DFT results

We ran rev-vdW-DF2//r2SCAN+rVV10 on the reaction O-WCl5* + NH3 → O-WCl4(NH2)* + HCl (co-reactant's ligand exchange; following O-H* + WCl6 → O-WCl5* + HCl; the grafted W is bonded to one O of the surface) on OH-terminated α-cristobalite SiO2(101) with 4.9 OH nm⁻² as single silanols (1.63 nm² cell) (remark: not checked against measurements) and found that its ΔE_ads of the pre-reaction complex (negative when bound) is -0.69 eV, its overall reaction energy ΔE (isolated reactants → isolated products) is -0.07 eV, its ΔE (separated reactants → adsorbed products, before desorption) is -0.30 eV and its energy of desorption of the volatile reaction product is 0.23 eV.